Within HSE06+D3(BJ), TaWSe3S [Pm] (+1.5% biaxial strain in the (001) plane) (remark: doubtful: the cells may differ in a second way, such as a distortion that only some of them made, so their differences needn't come from the stated change) is found to have a density of states within about 0.2 eV of the Fermi level of 0.350 states/eV per atom and an energy relative to the unstrained cell of 6.175 meV/atom. YSeCl [F-43m, no. 216] was studied in vdW-DF-C09, where its bulk modulus equals 71 GPa. ordered Mg0.4Hg0.2Zn0.4Se [I-4m2, no. 119] (at 0.5 gigapascals) was studied in HISS+SOC, where its calculated smallest direct gap equals 2.180 eV. Within hybrid DFT (HSE06), LuSc2In2N5 [Imm2, no. 44] is found to have a calculated smallest direct gap of 2.385 eV. Mn3Ge [Fm-3m] was studied in DFT (PBEsol) (remark: doubtful; without LO-TO splitting), where its top optical phonon equals 284 cm-1. TiIrAs [P-62m, no. 189] was studied in TPSS (remark: doubtful: it includes the strain energy of another functional's geometry), where its energy of formation equals -0.68 eV/atom. CuAu2 [C2/m, no. 12] (using the PdAu2 cell parameters) was studied in EAM (force field) (remark: without LO-TO splitting), where its top optical phonon equals 142 cm-1. GaBrI2 [P-1] (at 2 GPa) was studied in SevenNet-0+D3(BJ) (machine-learned potential), where its volume equals 33.1 Å³/atom. GaVO4 (gallium orthovanadate) [I41/a, no. 88] was studied in r²SCAN+D3(BJ) (remark: doubtful: it relaxed to a cell whose proportions differ from the given one's by over 8%), where its static permittivity equals 11.1. β-cobalt(II) pyroarsenate (at 15 gigapascals) was studied in PBEsol+DMFT, where its largest lasting moment of a d shell in the paramagnet equals 2.868 μB and its largest instantaneous moment of a d shell equals 2.894 μB. Within DFT (LDA), Cu2MgSiSe2Te2 [C2] (remark: doubtful: it includes the strain energy of another functional's geometry) is found to have an energy of formation of -0.36 eV/atom. Within DFT (r2SCAN), CsRb2At3 [P-3m1, no. 164] is found to have a volume of 57.1 Å³/atom. LaRhPt [Imma] was studied in MACE-MPA-0 (machine-learned potential) (remark: without LO-TO splitting), where its top optical phonon equals 201 cm-1. Cs2BrClF4 [P2/m, no. 10] was studied in DFT (r2SCAN), where its hole mass (harmonic mean over directions) equals 3.797 m_e, its highest zone-centre vibration of the computed cell equals 448.9 cm⁻¹ and its energy of mixing from CsClF2 and CsBrF2 in the Pnnm structure equals 0.784 meV/atom. BaAuIn3 [I4mm] was studied in PET-OMat-S (machine-learned potential) (remark: without LO-TO splitting), where its top optical phonon equals 134 cm-1. WTiC2 [Amm2, no. 38] was studied in DFT (PBEsol), where its bulk modulus equals 301 GPa.